First-principles data

* CaB$_2$F$_8$ (C2/m, no. 12): LDA electron effective mass 1.06 electron masses